Computed values

| Compound | Symmetry | System | Method | Remark | Result |
|---|---|---|---|---|---|
| Ag$_{5}$Al$_{2}$Au$_{5}$ | C2/m, monoclinic | - | r2SCAN+rVV10 | - | density of states within about 0.4 eV of the Fermi level 0.259 states/eV per atom |
| Rb2TiCl4Br2 | I4/mmm | (100) surface, 14.3 Å film | r2SCAN+D3(BJ)-ATM | - | ionization energy 7.02 eV |
| Cs2Lu2Bi2S | I4/mmm | neutral Bi vacancy, 35-atom cell | DFT (r2SCAN) | - | mean outward shift of the defect site's first shell of neighbours 0.244 Å; largest shift of a host atom 0.285 Å |
| GaAlP2 | R-3m | (11-20) surface, 9.6 Å film | hybrid DFT (HSE06) | - | mean distance to the nearest neighbour 2.277 Å; distance between the film's outermost nuclei 8.088 Å; shortest distance between two atoms 2.180 Å |
| GdAl | - | (110) film, about 8 Å thick, with Ga for the outermost Al | DFT (r2SCAN) | - | net moment 3.90 μB/atom |
| CaGeIr$_{2}$Si | I4mm, tetragonal | neutral silicon-on-germanium antisite defect ($\mathrm{Si_{Ge}}$), cell size N$_{atoms}$ = 25 | DFT (r2SCAN) | - | mean outward shift of the defect site's first shell of neighbours -0.038 Å; largest shift of a host atom 0.078 Å |
| M-type GdO$_{4}$Ta | C2/c, monoclinic | - | TASK | - | largest spin moment on one atom 6.750 μB |
| Cu$_{3}$ScY$_{2}$ | P4/mmm, tetragonal | neutral scandium vacancy ($\mathrm{V_{Sc}}$), cell size N$_{atoms}$ = 24 | OFR2 | - | density of states within about 0.4 eV of the Fermi level 0.750 states/eV per atom |
| Br$_{6}$Li$_{2}$U | C2/m, monoclinic | (010) surface plane, film thickness 11.7 Å | PBEsol+U | - | electron affinity 4.01 eV |
| Au$_{3}$Pt | Pmm2, orthorhombic | cobalt on the platinum site ($\mathrm{Co_{Pt}}$), substituted fraction x = 1/8 | r2SCAN+rVV10 | - | density of states within about 0.4 eV of the Fermi level 0.394 states/eV per atom; spin polarisation near the Fermi level -7.27 %; net spin moment of the cell 2.101 μB; largest spin moment on one atom 2.106 μB |
| MoTa$_{4}$ | - | (100) film, t$_{film}$ ≈ 11 Å, surface ∥ parent {210}_cubic, outermost Ta → Ni | DFT-PBEsol | - | work function 4.52 eV |
| FeTaV | Imma, orthorhombic | - | PET-OMat-S (machine-learned potential) | - | bulk modulus 196 GPa |
| CuNiSr$_{2}$ | - | (10-10) film, ~7 Å thick, indexed on the ordered crystal's axes, outermost Cu replaced by Ag | DFT-PBEsol | - | work function 2.90 eV |
| Al$_{2}$Co$_{3}$Ti$_{2}$ | R3m, rhombohedral | (11-20) surface plane, film thickness 5.5 Å | DFT (r2SCAN) | doubtful | mean distance to the nearest neighbour 2.400 Å; distance between the film's outermost nuclei 4.523 Å; shortest distance between two atoms 2.346 Å |
| BrCs$_{3}$H$_{2}$ | P-3m1, trigonal | neutral hydrogen vacancy ($\mathrm{V_{H}}$), cell size N$_{atoms}$ = 24 | DFT-PBEsol | - | net spin moment of the cell 1.001 μB; largest spin moment on one atom 0.015 μB |
| MnTe$_{2}$ | P-3m1, trigonal | sheet, 1L | r2SCAN+rVV10 | - | net moment 1.03 μB/atom |
| FePt$_{3}$ | P4/mmm, tetragonal | silicon on the platinum site ($\mathrm{Si_{Pt}}$) (site 2 of 2), substituted fraction x = 1/24 | SevenNet-0 (machine-learned potential) | - | substitution energy -1.26 eV |
| BaPPd | I4$_{1}$md, tetragonal | (100) surface plane, film thickness 10.9 Å | DFT-PBEsol | - | surface energy 0.89 J/m2 |
| rhombohedral N$_{3}$Na | - | (10-10) surface plane, film thickness 10.5 Å | HSE03 | - | ionization energy 4.73 eV |
| CsF$_{6}$HPt | C2, monoclinic | gallium on the platinum site ($\mathrm{Ga_{Pt}}$), substituted fraction x = 1/4 | BLYP | doubtful: it includes the strain energy of another functional's geometry | substitution energy -3.76 eV |
| FeSb$_{3}$Zr$_{5}$ | P6$_{3}$/mcm, hexagonal | - | hybrid DFT (HSE06) | - | density of states within about 0.4 eV of the Fermi level 0.505 states/eV per atom; spin polarisation near the Fermi level 5.58 %; largest spin moment on one atom 2.850 μB |
| GaInS$_{3}$ | Cmc2$_{1}$, orthorhombic | sheet, 1L | PBEsol+D3(BJ) | - | hole mass (harmonic mean over directions) 0.755 m_e |
| CaZnGa3 | I-4m2 | - | DFT (r2SCAN) | - | density of states within about 0.2 eV of the Fermi level 0.193 states/eV per atom |
| Co$_{2}$Cr | Cmcm, orthorhombic | (010) surface plane, film thickness 12.8 Å | DFT-PBEsol | - | mean distance to the nearest neighbour 2.404 Å; distance between the film's outermost nuclei 11.29 Å; shortest distance between two atoms 2.386 Å |